TaWS4 (P-6m2), Nb substituting for Ta, under +1% of biaxial strain in the (0001) plane, 1 in 4
functional: PBE+D3(BJ)
density of states within about 0.4 eV of the Fermi level: 0.334 states/eV per atom

ZrTi<sub>2</sub>N<sub>3</sub> (P-3m1), Nb<sub>Zr</sub> center, 1/4 substitution
functional: PBEsol
density of states within about 0.4 eV of the Fermi level: 0.387 states/eV per atom

Ti2GeSi3 (C222), neutral Ti vacancy (site 3 of 3), 24-atom cell
functional: r2SCAN
density of states within about 0.4 eV of the Fermi level: 0.418 states/eV per atom

MnPTe3, Be substituting for P in a sheet, 1 in 6
functional: PBEsol
density of states within about 0.4 eV of the Fermi level: 0.499 states/eV per atom
spin polarisation near the Fermi level: 43.53 %
net spin moment of the cell: 23.01 μB
largest spin moment on one atom: 3.649 μB

WReO<sub>6</sub> (Pmma), As<sub>O</sub> center (site 1 of 5), 4.17% As doping
functional: revPBE
density of states within about 0.4 eV of the Fermi level: 0.212 states/eV per atom

B2 cobalt monosilicide
functional: r2SCAN
density of states within about 0.4 eV of the Fermi level: 0.311 states/eV per atom
spin polarisation near the Fermi level: -37.95 %
largest spin moment on one atom: 0.967 μB

WCuAl4 (Cmme)
functional: PBEsol
density of states within about 0.4 eV of the Fermi level: 0.453 states/eV per atom

Ta2Si (I4/mcm)
functional: vdW-DF-cx
density of states within about 0.4 eV of the Fermi level: 0.594 states/eV per atom

Si<sub>7</sub>Ge (R3), Sb<sub>Ge</sub> center, 1/4 substitution
functional: r2SCAN
density of states within about 0.4 eV of the Fermi level: 0.152 states/eV per atom

HfAgGa<sub>2</sub> (P4/mmm), Pt<sub>Ag</sub> center, 25% Pt doping
functional: LAK
density of states within about 0.4 eV of the Fermi level: 0.367 states/eV per atom

Ir7Pt (Cmmm), Co substituting for Pt, 1 in 4
functional: r2SCAN
density of states within about 0.4 eV of the Fermi level: 0.960 states/eV per atom
spin polarisation near the Fermi level: 0.04 %
net spin moment of the cell: 2.107 μB
largest spin moment on one atom: 2.025 μB

Ag5CuSn2 (Pm), Au substituting for Ag (site 3 of 5), 10% Au
functional: r2SCAN
density of states within about 0.4 eV of the Fermi level: 0.239 states/eV per atom

MnCoAlIn (Imma)
functional: revPBE
density of states within about 0.4 eV of the Fermi level: 0.871 states/eV per atom
spin polarisation near the Fermi level: -38.38 %
largest spin moment on one atom: 2.547 μB

Sn<sub>2</sub>PbSi (P2<sub>1</sub>/m), Sb<sub>Pb</sub> center, 1/8 substitution
functional: LDA
density of states within about 0.4 eV of the Fermi level: 0.155 states/eV per atom

HfZrW<sub>4</sub> (F-43m)
functional: RPBE
density of states within about 0.4 eV of the Fermi level: 0.466 states/eV per atom

Mg<sub>6</sub>Zn<sub>2</sub>BN (P4/mmm), neutral V<sub>Zn</sub> center, cell size N<sub>atoms</sub> = 40
functional: PBEsol
density of states within about 0.4 eV of the Fermi level: 0.364 states/eV per atom

Ir3Te4Se4 (P-1)
functional: PBE
density of states within about 0.4 eV of the Fermi level: 0.341 states/eV per atom

Ga<sub>4</sub>Sb<sub>3</sub>As (P-43m)
functional: PBE
density of states within about 0.4 eV of the Fermi level: 0.033 states/eV per atom

fluorite-type cobalt disilicide (Fm-3m), Ag<sub>Co</sub> center, 1/8 substitution
functional: PBE
density of states within about 0.4 eV of the Fermi level: 0.302 states/eV per atom

Co<sub>3</sub>Ag<sub>3</sub>Sb<sub>2</sub> (P4mm), neutral V<sub>Ag</sub> center (next to 6 Ag, 2 Co and 4 Sb), cell size N<sub>atoms</sub> = 32
functional: r²SCAN+rVV10
density of states within about 0.4 eV of the Fermi level: 0.548 states/eV per atom
spin polarisation near the Fermi level: -49.73 %
net spin moment of the cell: 19.6 μB
largest spin moment on one atom: 2.087 μB

TaPbSe<sub>2</sub> (P-6m2)
functional: r2SCAN
remark: doubtful
density of states within about 0.4 eV of the Fermi level: 0.366 states/eV per atom

HfTiSi4 (Amm2)
functional: PBE
density of states within about 0.4 eV of the Fermi level: 0.287 states/eV per atom

WGeSi (I4mm), Mn<sub>W</sub> center, 1/9 substitution
functional: PBE
density of states within about 0.4 eV of the Fermi level: 0.248 states/eV per atom
spin polarisation near the Fermi level: 13.61 %
net spin moment of the cell: 1.221 μB
largest spin moment on one atom: 1.359 μB

ZrTiSi<sub>4</sub> (F222)
functional: PBE
density of states within about 0.4 eV of the Fermi level: 0.360 states/eV per atom